Calculated properties

According to DFT (PBEsol), CoCu [P4/nmm] has a longitudinal wave velocity of the polycrystalline aggregate of 5.598 km s⁻¹, a v_t (polycrystal) of 2.873 km s⁻¹ and a Debye temperature (elastic) of 432.6 K.
According to PBEsol+D3(BJ), ordered GaSb₀.₂₅As₀.₇₅ [P4̄3m] (cell parameters taken from In₄SbAs₃) has a longitudinal wave velocity of the polycrystalline aggregate of 3.640 km s⁻¹, a v_t (polycrystal) of 2.518 km s⁻¹ and a Debye temperature (elastic) of 265.8 K.